Q: What does PBEsol on rescaled r2SCAN geometries give for the carbon interstitial in cubic titanium mononitride (space group #225) (C takes a site of N and pushes that atom out, under 1 bar each of CH4 and H2, if no compound forms) (remark: not checked against measurements)?
A: The log10 of the equilibrium concentration of dissolved C in atoms per host atom at 100 °C is -84.1, the log10 of the equilibrium concentration of dissolved C in atoms per host atom at 400 °C is -44.1 and the log10 of the equilibrium concentration of dissolved C in atoms per host atom at 800 °C is -25.3.